With WC, we obtain for NiPtSn$_2$ [P$\bar{3}$m1, trigonal] (fixed NiPtBi$_2$ cell) a N(E) within ~0.2 eV of E$_F$ of 0.508 states/eV per atom and an avg. Fermi velocity v$_F$ of 7.517 10⁵ m/s.

Calculations on Cd$_4$SSe$_2$Te [P$\bar{4}$m2, tetragonal] with B1WC yield a theoretical E$_{gap}$ of 1.24 eV.

Calculations on CaMg$_6$Sc [P$\bar{6}$m2, hexagonal] with DFT (r2SCAN) yield a D$_{calc}$ of 1.946 g cm⁻³, a ⟨d$_{NN}$⟩ of 3.196 Å, an a-axis lattice constant of 6.632 Å, a lattice parameter c of 5.171 Å and an average Sc-site bond length (12 nearest neighbors) of 3.266 Å.

With hybrid DFT (HSE06), we obtain for BaNiSi$_2$ [R3m, rhombohedral] a theoretical E$_{gap}$ of 0.00 eV.

Calculations on AgSbS [C2/m, monoclinic] (at 3 GPa) with DFT (PBEsol) yield a theoretical E$_{gap}$ of 0.00 eV.

With hybrid DFT (HSE06), we obtain for BaCa3Sn2Bi2 [Fmmm] a ΔH$_f$ of -0.66 eV/atom.

With mBEEF, we obtain for CN [Pnnm, orthorhombic] (-3% isotropic strain within the (010) plane) a V/N of 5.9 A^3/atom.

With DFT (PBEsol), we obtain for ordered Sn$_{0.2}$Si$_{0.8}$C [I$\bar{4}$, tetragonal] a polycrystalline transverse sound velocity of 6.096 km s⁻¹ and a Debye temperature from elastic constants of 893.0 K.

With DFT (r2SCAN), we obtain for LiInSb [P$\bar{3}$m1, trigonal] (remark: doubtful: the gap is so narrow that the bands may be crossed or inverted) a theoretical E$_g$^dir of 0.068 eV.

Calculations on ScCoSi [P4/nmm, tetragonal] with DFT (PBEsol) yield a theoretical E$_{gap}$ of 0.00 eV.

With DFT (r2SCAN), we obtain for ScSbO$_4$ [P2$_1$/c, monoclinic] a V/N of 11.8 A^3/atom.

With PET-OMat-S (machine-learned potential), we obtain for Ti$_4$NiPd [P4/mmm, tetragonal] (remark: without LO-TO splitting) a highest-frequency Γ mode without LO–TO splitting of 305 1/cm.